Ir (space group Fm-3m, No. 225), rhenium atoms randomly occupying iridium lattice sites, N_defects/N_sites = 12.0/100
functional: GGA-PBEsol
Fermi-level DOS per atom: 0.84 states/(eV atom)

Si1 Ti1 (space group Pnma, No. 62), randomly distributed C interstitials, N_defects/N_sites = 6.2/100
functional: LDA on PBEsol geometries
remark: the interstitials may not be on their most stable site
Fermi-level DOS per atom: 0.42 states/(eV atom)

CoSi2 (space group Fm-3m), randomly placed Cl atoms on Co sites, 2.9 per 100 lattice sites, or 9% of the Co sites
functional: LDA on PBEsol geometries
remark: many defects may have changed form on relaxing
Fermi-level DOS per atom: 0.24 states/(eV atom)

Ni (space group Fm-3m, No. 225), isolated [111] wire in vacuum, 0.47 nm in diameter,, 10 atoms in one repeat length
functional: RPBE on rescaled PBEsol geometries
remark: a lower magnetic state may have been missed
Fermi-level DOS per atom: 1.36 states/(eV atom)

Al3 Ir1 (space group P63/mmc, No. 194), isolated [0001] wire in vacuum, 0.98 nm in diameter,, 38 atoms per unit cell, composition Al28Ir10
functional: PBEsol + non-self-consistent spin-orbit coupling on rescaled r²SCAN geometries
remark: partly reconstructed from the ideal cut; run without spin, though it may be magnetic
Fermi-level DOS per atom: 0.537 states/(eV atom)

Al1 Ni1 (space group Pm-3m, No. 221), sulfur atoms randomly occupying aluminum lattice sites, 12% of Al sites, equivalent to 6.1 per 100 total lattice sites
functional: r²SCAN on PBEsol geometries
remark: many defects may have changed form on relaxing; not fully relaxed
Fermi-level DOS per atom: 0.37 states/(eV atom)

Rh (space group Fm-3m), free-standing 1.21 nm thick (110) film, 9 atomic layers, with 9.8 F atoms/nm² adsorbed in an ordered layer on the top face
functional: PBEsol on rescaled r²SCAN geometries
remark: functionals differ widely on its moments
density of states at the Fermi energy per conductor atom: 1.57 states/(eV atom)

Al2 Cu1 (space group I4/mcm, No. 140), freestanding 1.12-nm-thick (101)-oriented thin film, 18 atomic planes, both surfaces ending in Al 0.34 Å above the adjacent Cu plane as cut, ordered H overlayer adsorbed on the upper surface at a coverage of 4.3 atoms nm⁻²
functional: PBEsol on rescaled r²SCAN geometries
density of states at the Fermi energy per conductor atom: 0.348 states/(eV atom)

Re (space group P63/mmc), free-standing 0.74 nm diameter [2-1-10] nanowire, 8 atoms per repeat
functional: PBEsol on rescaled r²SCAN geometries
remark: partly reconstructed from the ideal cut
Fermi-level DOS per atom: 1.35 states/(eV atom)

Mo1 P1 (space group P-6m2, No. 187), freestanding 1.13-nm-thick (11-20)-oriented thin film, thickness: 7 atomic layers, adsorbate: H (ordered, top side only), coverage: 5.6 atoms/nm²
functional: RPBE on rescaled r²SCAN geometries
remark: functionals differ widely on its moments
density of states at the Fermi energy per conductor atom: 0.742 states/(eV atom)

OsSi (space group Pm-3m), randomly placed Os atoms on Si sites, 6.1 per 100 lattice sites, or 12% of the Si sites, begun with parallel moments
functional: GGA-PBEsol
remark: relaxed without spin
Fermi-level DOS per atom: 0.32 states/(eV atom)

Al3 Ti1 (space group I4/mmm, No. 139), titanium atoms randomly occupying aluminum lattice sites, D022, 12.0 in every 100 lattice sites or 16% of the Al sublattice, spin-polarized start with aligned moments
functional: GGA-PBEsol
remark: from only two cells; relaxed without spin
Fermi-level DOS per atom: 0.75 states/(eV atom)